Calculated properties

GGA-PBEsol run on 2H-TaLiSe2 in #194 (remark: without LO-TO splitting) finished: highest-frequency Γ mode without LO–TO splitting = 401 cm^-1